DFT results

According to DD-PBE0 on HSE06 geometries, the Si_{Ga}–V_{Ga} pair in InGaZnO₄ in P2/m (row-ordered Ga/Zn, q = -1, S = 1/2, approximately C1 symmetry) (remark: this charge is never the stable one) has a summed spin population Σρ(Ga) of -0.01 electrons, a summed spin population Σρ(In) of 0.00 electrons, a summed spin population Σρ(O) of 0.99 electrons, a summed spin population Σρ(Si) of 0.00 electrons and a summed spin population Σρ(Zn) of 0.02 electrons.